Computed values

HSE06 run on MgO (#225), Ni replacing Mg, charge -1, spin 1/2, about D2h symmetry finished: spin population summed over all Mg atoms = -0.01 electrons, spin population summed over all Ni atoms = 0.95 electrons, spin population summed over all O atoms = 0.06 electrons